{"compound": "Ca-Au-In compound CaAu4In2", "space_group": "Fmmm", "method": "r2SCAN", "atomic volume [Å³ per atom]": 20.9}
{"compound": "cesium potassium silver chloride (Cs2KAg2Cl5)", "space_group": "Immm", "method": "r2SCAN", "atomic volume [Å³ per atom]": 32.5}